| Compound | Case | Functional | Remark | Result |
|---|---|---|---|---|
| step Ru(acac)2(CO)2* → Ru(acac)2(CO)* + CO* on the (0001) face of ruthenium precovered by 13.2 Al atoms per nm² | 1.59 nm² cell, acac: acetylacetonate | harmonic transition-state theory on rev-vdW-DF2 | this method missed its lab check on clean surfaces' barriers; the surface itself rearranges; the barrier may be far too high, as the path may not begin at the reactant's lowest pose; the search may have missed a lower arrangement of the layer; may be too fast, as any rise to the separated fragments isn't counted | log10 kf(200 °C) in s⁻¹ -3.1; log10 kf(300 °C) in s⁻¹ -0.2; log10 kf(400 °C) in s⁻¹ 1.8 |
| *CHC(CF3)O → *CC(CF3)O + *H over Rh(100) | - | harmonic transition-state theory on rev-vdW-DF2 | this method missed its lab check on barriers | log10 kf(200 °C) in s⁻¹ 5.6; log10 kf(300 °C) in s⁻¹ 7.0; log10 kf(400 °C) in s⁻¹ 8.0; log10 kb (s⁻¹ per site, unit coverages) at 300 °C 7.1 |
| dissociation of adsorbed Al(CH3CH(CH2)CH3)2F into adsorbed Al(CH3CH(CH2)CH3)F and CH3CH(CH2)CH3 on Al-terminated NiAl(100) | - | harmonic transition-state theory on rev-vdW-DF2 | this method missed its lab check on barriers; the barrier may be far too high, as the top wasn't joined to the reactant; no saddle, as the path falls straight to the products | log10 kf(200 °C) in s⁻¹ 9.0; log10 kf(300 °C) in s⁻¹ 9.6; log10 kf(400 °C) in s⁻¹ 10.0; log10 kb (s⁻¹ per site, unit coverages) at 300 °C 5.6; log₁₀ of the surface reaction probability per collision from the gas phase at 300 °C 0.0 |
| the reaction CH3CHCH3* → CH3CHCH2* + H* on Si/Ti-terminated C54-TiSi2(131) (axes a < b < c) | - | harmonic transition-state theory on r2SCAN+rVV10//rev-vdW-DF2 | the same calculation in rev-vdW-DF2 missed its lab check on barriers | log10 kf(200 °C) in s⁻¹ 6.3; log10 kf(300 °C) in s⁻¹ 7.6; log10 kf(400 °C) in s⁻¹ 8.5; log10 kb (s⁻¹ per site, unit coverages) at 300 °C 8.5 |